DFT results

compound & space group & system & method & remark & result \\
\hline
Sc$_3$CAs & Cmcm, No. 63 & - & r²SCAN+SOC & - & near-Fermi-level density of states (DOS, window half-width ≈ 0.4 eV) 0.663 states/eV per atom \\
Cu2PS4 & I-42m & Sb substituting for P, 1 in 8 & HISS & doubtful: it relaxed to a cell whose proportions differ from the given one's by over 8% & near-Fermi-level density of states (DOS, window half-width ≈ 0.4 eV) 0.488 states/eV per atom \\
GaZnHf$_4$ & P4/mcc, No. 124 & - & PBEsol & - & near-Fermi-level density of states (DOS, window half-width ≈ 0.4 eV) 1.054 states/eV per atom; Hill-averaged shear modulus G$_H$ 47.46 GPa; aggregate Young's modulus Y (VRH) 126.0 GPa; elastic constant C$_{11}$ 184.2 GPa; elastic constant C$_{12}$ 78.63 GPa; elastic constant C$_{13}$ 104.3 GPa \\
Ni$_3$PdLaB & P6/mmm, No. 191 & - & HSE06 & - & near-Fermi-level density of states (DOS, window half-width ≈ 0.4 eV) 0.334 states/eV per atom \\
Bi$_3$Hf$_2$Cu & P$\bar{4}$m2, No. 115 & neutral $\mathrm{V_{Bi}}$ defect (5-fold site), 24 atoms/cell & r²SCAN+SOC & - & near-Fermi-level density of states (DOS, window half-width ≈ 0.4 eV) 0.499 states/eV per atom \\
InAg$_6$SrBa & P3m1, No. 156 & - & r²SCAN+SOC & - & near-Fermi-level density of states (DOS, window half-width ≈ 0.4 eV) 0.396 states/eV per atom \\
AlMn$_3$Sc$_2$ & R$\bar{3}$m, No. 166 & $\mathrm{Lu_{Sc}}$ defect, 1 out of 8 & PBEsol & - & near-Fermi-level density of states (DOS, window half-width ≈ 0.4 eV) 0.986 states/eV per atom \\
Al$_2$CuAg$_2$ & R3m, No. 160 & - & HSE06 & - & near-Fermi-level density of states (DOS, window half-width ≈ 0.4 eV) 0.251 states/eV per atom \\
Cr$_4$TaTi & F$\bar{4}$3m, No. 216 & neutral $\mathrm{V_{Cr}}$ defect, 24 atoms/cell & HSE06 & - & near-Fermi-level density of states (DOS, window half-width ≈ 0.4 eV) 0.522 states/eV per atom \\
ZnCuPtSr & R3m, No. 160 & - & r²SCAN+SOC & doubtful & near-Fermi-level density of states (DOS, window half-width ≈ 0.4 eV) 0.354 states/eV per atom \\
HgIn$_{19}$Ti$_8$ & Cmmm, No. 65 & - & HSE06 & doubtful: the average over energy may be far from the value at the Fermi level itself, and can even change the other way & near-Fermi-level density of states (DOS, window half-width ≈ 0.4 eV) 0.524 states/eV per atom \\
Ni$_6$Pd$_2$CoFe$_3$ & Pm, No. 6 & $\mathrm{Cu_{Fe}}$ defect (next to 9 Ni and 3 Pd), 1 out of 6 & EV93 & - & near-Fermi-level density of states (DOS, window half-width ≈ 0.4 eV) 0.776 states/eV per atom; electron spin polarization in an energy window around E$_F$ -58.25 %; total spin moment m$_s$ of the cell 26.53 μB; largest single-site spin moment (m$_{max}$) 2.989 μB \\
MnIrBa$_2$O$_6$ & Fm$\bar{3}$m, No. 225 & - & PBEsol & doubtful: the cells may be in different spin or electronic states, so their differences needn't come from the stated change & near-Fermi-level density of states (DOS, window half-width ≈ 0.4 eV) 0.663 states/eV per atom; electron spin polarization in an energy window around E$_F$ 32.14 % \\
Rh$_6$MnSc & Pmmm, No. 47 & neutral $\mathrm{V_{Sc}}$ defect, 32 atoms/cell & r²SCAN+rVV10 & - & near-Fermi-level density of states (DOS, window half-width ≈ 0.4 eV) 1.056 states/eV per atom; total spin moment m$_s$ of the cell 0.001 μB; largest single-site spin moment (m$_{max}$) 3.873 μB \\
Mg$_6$Ba$_2$Ge$_3$ & P31m, No. 157 & $\mathrm{Si_{Ge}}$ defect, 1 out of 9 & r²SCAN & - & near-Fermi-level density of states (DOS, window half-width ≈ 0.4 eV) 0.357 states/eV per atom \\
NbSe2 & P63/mmc & Ti substituting for Nb (site 2 of 2), 25% Ti & r²SCAN+rVV10 & - & near-Fermi-level density of states (DOS, window half-width ≈ 0.4 eV) 0.584 states/eV per atom \\
Cu$_2$Au$_{13}$ & P$\bar{1}$, No. 2 & - & HISS & - & near-Fermi-level density of states (DOS, window half-width ≈ 0.4 eV) 0.212 states/eV per atom \\
Sc3Hf2ZrN6 & C2/m & neutral Sc vacancy (site 1 of 2), 36-atom cell & HSE06 & - & near-Fermi-level density of states (DOS, window half-width ≈ 0.4 eV) 0.173 states/eV per atom \\
NbTi$_3$Zr$_2$N$_6$ & Pm, No. 6 & - & r²SCAN & - & near-Fermi-level density of states (DOS, window half-width ≈ 0.4 eV) 0.387 states/eV per atom \\
Si$_5$C$_3$ & P3m1, No. 156 & - & r²SCAN+rVV10 & - & near-Fermi-level density of states (DOS, window half-width ≈ 0.4 eV) 0.189 states/eV per atom \\
Rh$_7$Cr & Fm$\bar{3}$m, No. 225 & $\mathrm{Mo_{Cr}}$ defect, 1 out of 4 & r²SCAN & - & near-Fermi-level density of states (DOS, window half-width ≈ 0.4 eV) 1.103 states/eV per atom; electron spin polarization in an energy window around E$_F$ 13.66 %; largest single-site spin moment (m$_{max}$) 3.051 μB \\
ytterbium rhodium silicide & I4/mmm, No. 139 & - & r²SCAN+rVV10 & - & near-Fermi-level density of states (DOS, window half-width ≈ 0.4 eV) 2.146 states/eV per atom \\
Cu$_2$BaP$_2$ & P4/nmm, No. 129 & neutral $\mathrm{H_{i}}$ defect, 30 atoms/cell & optPBE-vdW & - & near-Fermi-level density of states (DOS, window half-width ≈ 0.4 eV) 0.316 states/eV per atom \\
Sn2GeSi & P63mc & Bi substituting for Sn (next to 1 Ge and 3 Sn), 1 in 16 & r²SCAN & - & near-Fermi-level density of states (DOS, window half-width ≈ 0.4 eV) 0.246 states/eV per atom \\